- In3Ga [No. 65], P = 4 GPa: DFT (PBE) (remark: doubtful) average vF 10.75 10⁵ m/s